First-principles data

Compound	Symmetry	Theory	Result
La₄CoZn	F4̄3m, #216	r2SCAN meta-GGA	electric field gradient Vzz at Co 4.42 ×10²¹ V/m²; asymmetry parameter η of the Co EFG tensor 0.00; absolute value of the nuclear quadrupole coupling constant of cobalt 44.9 MHz; maximum cobalt nuclear quadrupole resonance (NQR) frequency 9.61 MHz; electric field gradient Vzz at Zn -0.40 ×10²¹ V/m²; asymmetry parameter η of the Zn EFG tensor 0.00
C₄H₁₄F₂N₂O₁₀P₂U₂	P1̄, #2	r2SCAN+rVV10	average Bader charge of N -1.12 e; average Bader charge of H 0.13 e; average Bader charge of U 3.14 e; average Bader charge of C 0.27 e; average Bader charge of P 3.67 e; average Bader charge of O -1.27 e